According to r²SCAN, TiCu3Si (P4/nmm) has a shear modulus of 68 GPa and a Young's modulus of 178 GPa. At the r²SCAN level, Ti3Be2C4 (R-3m) shows a shear modulus of 212 GPa and a Young's modulus of 496 GPa. According to r²SCAN, Cu2SnO3 (P-1) has a shear modulus of 25 GPa and a Young's modulus of 68 GPa. At the r²SCAN level, Sr3AuSn3 (C2/m) shows a shear modulus of 27 GPa and a Young's modulus of 67 GPa. At the r²SCAN+U+rVV10 level, Cu2(BF4)F3 (P-1) shows a shear modulus of 17 GPa and a Young's modulus of 43 GPa. At the r²SCAN level, 1T-titanium ditelluride (P-3m1) shows a shear modulus of 15 GPa and a Young's modulus of 36 GPa. According to r²SCAN, MgZnC (F-43m) has a shear modulus of 83 GPa and a Young's modulus of 203 GPa. According to r²SCAN+U, manganese orthogermanate (Fd-3m) has a shear modulus of 70 GPa and a Young's modulus of 185 GPa. At the r²SCAN+rVV10 level, BiAl2Se4 (P4/nnc) shows a shear modulus of 21 GPa and a Young's modulus of 50 GPa. At the r²SCAN+rVV10 level, CsRbCdSnTe4 (P-42c) shows a shear modulus of 12 GPa and a Young's modulus of 29 GPa. At the r²SCAN level, BeGeO3 (Aem2) shows a shear modulus of 50 GPa and a Young's modulus of 126 GPa. At the r²SCAN level, GeSi4O2S4 (I-4m2) shows a shear modulus of 26 GPa and a Young's modulus of 65 GPa.